Calculated properties

InSb3Te6, P_Te (site 5 of 6) in a sheet, 16.7% P
functional: GGA-PBEsol
lattice parameter a: 4.085 Å
unit cell dimension b: 7.118 Å
thickness d from the bottommost to the topmost atom: 7.466 Å
mean dopant-site bond length (CN = 3): 2.639 Å
relative change in area per atom: -5.416 %

Fe3Ni (Cmmm), (010) surface, 3.9 Å film
functional: GGA-PBEsol
surface energy: 2.61 J m-2

ordered Sn0.25Si0.75 (P-4m2, #115), neutral V_Si (next to 2 Si and 2 Sn), 32-atom cell, Si-rich
functional: MACE-MPA-0 (machine-learned potential)
ΔEf: 1.37 eV

ordered Ge0.75Sn0.125Si0.125 (Pm, #6)
functional: RPBE
volume: 26.3 Å³/atom

Ca2TiSnO6 (R3, #146)
functional: GGA-PBEsol
remark: doubtful
hole conductivity effective mass (directional harmonic mean): 2.360 mₑ

scandium aluminate (Cm, #8)
functional: GGA-PBE
remark: doubtful
hole conductivity effective mass (directional harmonic mean): 2.654 mₑ

Heusler MnNi2Ge (Fm-3m), (110) surface, 6.1 Å film
functional: MACE-MPA-0 (machine-learned potential)
surface energy: 1.34 J m-2

Co2NiSi6 (Immm, #71), Cu_Co, 25% Cu
functional: GGA-PBE
DOS near EF (about ±0.4 eV): 0.206 states/eV per atom